First-principles data

compound, space group, theory, remark, result
rhombohedral Na₂Ca(CO₃)₂, "R3̄, no. 148", r2SCAN, without LO-TO splitting, highest-frequency Γ mode without LO–TO splitting 1425 cm-1
monoclinic K₃InAl₄Te₈, "Cc, no. 9", HSE06, -, calculated minimum direct energy gap 2.58 eV; calculated band gap with SOC 2.33 eV